Calculated properties

Within r2SCAN+rVV10, P-43m Cu3TaS4(110) on Fd-3m Ge(110) is found to have an interface separation energy of 0.72 J m-2 and an interfacial dipole energy of 1.28 eV. cubic TaC (100)/hexagonal Pd2Si (10-10) was studied in r2SCAN+rVV10, where its interface separation energy equals 2.21 J m-2, its minimum interfacial distance equals 1.98 Å and its junction contact potential equals -1.00 eV. orthorhombic BaAu2P4 (001)/TiO2 (110) [P4_2/mnm] was studied in r2SCAN+rVV10, where its interface separation energy equals 0.68 J m-2, its minimum interfacial distance equals 2.61 Å and its interfacial dipole energy equals -2.54 eV. pyrochlore Lu2Sn2O7 (110)/cubic Cu3VS4 (110) was studied in r2SCAN+rVV10, where its interface separation energy equals 0.64 J m-2 and its interfacial dipole energy equals -2.62 eV. Within r2SCAN+rVV10, cubic LuMg (100)/tetragonal TaP (001) (remark: the work of separation and contact potential missed their lab checks) is found to have an interface separation energy of 2.80 J m-2 and a minimum interfacial distance of 2.60 Å. Within r2SCAN+rVV10, rhombohedral YOF (0001)/hexagonal ZnS (0001)A is found to have an interface separation energy of 0.69 J m-2, a minimum interfacial distance of 2.16 Å and an interfacial dipole energy of -0.43 eV. Within r2SCAN+rVV10, trigonal TiS2 (0001)/SiO2 (101) [I-42d] is found to have an interface separation energy of 0.18 J m-2, a minimum interfacial distance of 3.03 Å and an interfacial dipole energy of 0.34 eV. cubic PbTiO3 (100)/perovskite KMgH3 (100) was studied in r2SCAN+rVV10, where its interface separation energy equals 1.65 J m-2 and its interfacial dipole energy equals 1.96 eV. orthorhombic FeB (110)/orthorhombic TiGe2 (111) was studied in r2SCAN+rVV10, where its interface separation energy equals 2.54 J m-2, its minimum interfacial distance equals 2.13 Å and its junction contact potential equals 0.56 eV. Within r2SCAN+rVV10, β-NaFeO2-structured LiGaO2 (100) covered by TiN (001) (remark: this method failed its lab check) is found to have a work of interfacial separation per unit area of 1.08 J m-2, a Wad (capped at 2γ_metal) of 1.08 J m-2 and a Young contact angle θY of 116 deg. hexagonal WN (10-12)/tetragonal ZrO2 (001) was studied in r2SCAN+rVV10 (remark: this method failed a lab check: work of separation), where its interface separation energy equals 1.89 J m-2. cubic GaSb (100)/tetragonal InGaAs2 (001) [zincblende (100)], fit 4 was studied in r2SCAN+rVV10, where its interface separation work (W_sep) equals 1.92 J m-2. cubic Cu3TaS4 (110)/pyrochlore La2Zr2O7 (110) was studied in r2SCAN+rVV10, where its interface separation energy equals 0.59 J m-2 and its interfacial dipole energy equals 3.35 eV. rhombohedral LaSb5O12 (10-14)/tetragonal InGaAs2 (100) [zincblende (110)] was studied in r2SCAN+rVV10, where its interface separation energy equals 0.62 J m-2 and its interfacial dipole energy equals 0.70 eV. I41md NbAs(001) on P4/nmm NaMgAs(001) was studied in r2SCAN+rVV10 (remark: this method failed a lab check: work of separation), where its interface separation energy equals 0.44 J m-2. Within r2SCAN+rVV10, I41/amd ScVO4(101) on I41/a BaAu2O4(112) is found to have an interface separation energy of 1.30 J m-2 and an interfacial dipole energy of -0.62 eV. monoclinic Ni3Sn4 (100)/α-SnWO4 (100) was studied in r2SCAN+rVV10 (remark: this method failed a lab check: work of separation), where its interface separation energy equals 0.55 J m-2. trigonal SrMg2Bi2 (10-11)/rhombohedral B (10-11) was studied in r2SCAN+rVV10, where its interface separation energy equals 1.57 J m-2 and its interfacial dipole energy equals -2.24 eV. tetragonal NbP (001)/rhombohedral Ba3W2O9 (11-20) was studied in r2SCAN+rVV10 (remark: this method failed a lab check: work of separation), where its interface separation energy equals 0.39 J m-2. cubic TiC (100)/cubic In2O3 (100) was studied in r2SCAN+rVV10 (remark: this method failed a lab check: work of separation), where its interface separation energy equals 1.29 J m-2. Within r2SCAN+rVV10, perovskite Ti3AlC (100)/tetragonal TaAs (001) is found to have an interface separation energy of 2.67 J m-2 and a junction contact potential of 0.07 eV. hexagonal Pd2Si (10-10)/cubic GaAs (110) was studied in r2SCAN+rVV10 (remark: this method failed a lab check: work of separation), where its interface separation energy equals 1.52 J m-2. Within r2SCAN+rVV10, berlinite-structured AlPO4 (10−12) covered by Pd (111) (remark: this method failed a lab check: a work of adhesion's change between two substrates) is found to have a work of interfacial separation per unit area of 0.75 J m-2, a Wad (capped at 2γ_metal) of 0.75 J m-2 and a Young contact angle θY of 127 deg. R-3m BaTiF6(01-12) on I-42d SiO2(100) was studied in r2SCAN+rVV10, where its interface separation energy equals 0.84 J m-2 and its interfacial dipole energy equals -0.58 eV.